Q: What does PBE+D4 give for MgCd2ZnHg2O6 (space group Cm) (remark: doubtful: it includes the strain energy of another functional's geometry)?
A: The energy of mixing from MgCd2Zn3O6 and MgCd2Hg3O6 in the Cm structure is 7.406 meV/atom.